Calculated properties

Compound, Symmetry, System, Theory, Remark, Result
diamond cubic silicon, Fd-3m, "interstitial zirconium atom (Zr_i), charge +2, spin 1, about C3v symmetry, nucleus: Si with 4 Si at 2.32 to 2.46 Å and 1 Zr at 2.57 Å, 2.57 Å from the atom with the most spin", HSE06, the isotropic part lacks core polarization, ²⁹Si A-tensor principal component of least magnitude 3.74 MHz; median-magnitude eigenvalue of A(²⁹Si) 3.74 MHz; ²⁹Si principal hyperfine coupling constant of largest magnitude 6.96 MHz
bimolecular surface reaction of Zn(C2H5)2 and MoF6 adsorbates to Zn(C2H5)2F and MoF5 adsorbates on the (110) face of molybdenum, -, -, harmonic transition-state theory on RPBE//rev-vdW-DF2, "an adsorbed state has a lower form, perhaps behind a barrier; the path may rise further; only an estimate, as no saddle converged; further bonds break past the saddle", log10 of the forward rate constant in site⁻¹ s⁻¹ at 200 °C and unit coverages 11.3; log10 of the forward rate constant in site⁻¹ s⁻¹ at 300 °C and unit coverages 11.5; log10 of the forward rate constant in site⁻¹ s⁻¹ at 400 °C and unit coverages 11.6
adsorbate-free Ru(0001), -, "reaction TiCl4 → TiCl3* + Cl* (dissociative adsorption), 1.01 nm² slab cell", RPBE//r2SCAN+rVV10, r2SCAN+rVV10 missed its lab check on barriers; a higher saddle may lie on the way; other bonds change too; the saddle covers only a later part of the step, activation barrier relative to the adsorbed state 0.18 eV; apparent barrier referenced to separated reactants -0.72 eV; reverse barrier 0.22 eV
gas-phase dissociative electron attachment e⁻ + AlH(OEt) → AlH⁻ + OEt, -, -, PBE0-D3(BJ)//ωB97X-D3(BJ), not checked against measurements; a structure keeps a stray imaginary mode, thermochemical threshold at 0 K 3.03 eV
clean (0001) facet of α-Al2O3, -, "ligand transfer O* + NbCl5 → O-NbCl4* + Cl*, which hands Cl to a top Al atom (originally bonded to 3 O), lateral cell area of 1.37 nm²", rev-vdW-DF2//r2SCAN+rVV10, not checked against measurements, "binding energy of the reactant on the surface before reaction (negative if bound) -2.72 eV; reaction energy referenced to the separated reactants -3.23 eV; reaction energy from the separated reactants to the product, at the best site found -3.66 eV"
tetragonal rutile stannic oxide, -, "gallium-on-tin substitution (Ga_Sn), charge +1, spin 1, about C2v symmetry, nucleus: Sn with 6 O at 2.05 to 2.09 Å, 4.86 Å from the atom with the most spin, mean of 4 alike", HSE06, -, site spin magnetisation (Voronoi-cell integration) 0.000 electrons
one Au atom on a free-standing 1H-TaS2 sheet with an O impurity on one S site of the upper surface, -, at the saddle point for penetration through the sheet, rev-vdW-DF2, -, out-of-plane position relative to the sheet center plane -0.89 angstrom; q_Bader(Au) -0.04 e; atomic moment of gold by Hirshfeld analysis 0.00 Bohr magnetons; total magnetization 0 Bohr magnetons; shortest Au–S distance d_min 2.35 angstrom; shortest Au–Ta distance d_min 2.93 angstrom
β-Si3N4(0001) with 6.0 Si-H/nm² and 6.0 NH/nm², -, "reaction Si-H* + BuSH → Si-SBu* + H2 (BuSH = butanethiol), lateral cell area: 1.50 nm²", r2SCAN+rVV10, -, H-H separation at the saddle point (bond formed in the reaction) 0.93 angstrom; dTS(S–Si) of the bond formed in the reaction 2.59 angstrom; dTS(Si–H) of the bond cleaved in the reaction 1.71 angstrom; dTS(S–H) of the bond cleaved in the reaction 1.74 angstrom; lower bound on the imaginary frequency of the transition state 840 1/cm; zero-point correction to the activation energy measured from the separated reactants -0.03 eV